Calculated properties

B2GP-PLYP-D3(BJ)//ωB97X-D3(BJ) run on H⁻ + SeH⁺ ion-pair channel of gas-phase H₂Se under electron impact (remark: not checked against measurements) finished: minimum energy thermochemically required for the reaction at 0 K = 12.41 eV
r2SCAN-D4//ωB97X-D3(BJ) run on gas-phase ion-pair formation e⁻ + c-C4H3F5 → C4H3F4⁺ (SMILES F[C]1CC(F)C1(F)F) + F⁻ + e⁻, parent molecule: 1,1,2,2,3-pentafluorocyclobutane (remark: not checked against measurements) finished: minimum energy thermochemically required for the reaction at 0 K = 10.14 eV
B2GP-PLYP-D3(BJ)//ωB97X-D3(BJ) run on gas-phase dissociative electron attachment e⁻ + YH(OEt)2 → Y(OEt)2⁻ + H (remark: not checked against measurements) finished: minimum energy thermochemically required for the reaction at 0 K = 2.04 eV
B2GP-PLYP-D3(BJ)//ωB97X-D3(BJ) run on gas-phase ion-pair formation e⁻ + MgH(OiPr) → Mg(OiPr)⁺ (rearranged) + H⁻ + e⁻ (remark: not checked against measurements) finished: minimum energy thermochemically required for the reaction at 0 K = 9.51 eV